Simulation summary

Calculations on a sheet of HfZr3S8 (P2/m) (1 layer) with LDA (remark: doubtful) yield a conduction-band effective mass of 0.47 mₑ.